{"formula": "tetragonal GdCoPb5", "sg": "P4/mmm", "case": "-1% (001) biaxial strain", "xc": "GGA-PBEsol", "magnetic moment [Bohr magnetons per atom]": 1.08}
{"formula": "hexagonal ZrCoSi", "sg": "P63mc", "xc": "PET-OMat-S (machine-learned potential)", "remark": "without LO-TO splitting", "maximum zone-center phonon frequency (no LO-TO splitting) [cm-1]": 360}
{"formula": "orthorhombic K2TeI2Br2", "sg": "Amm2", "xc": "r²SCAN", "volume [Å³/atom]": 40.9}
{"formula": "Nb8Ti", "sg": "I4/mmm", "xc": "HSE", "calculated bandgap energy [eV]": 0.00}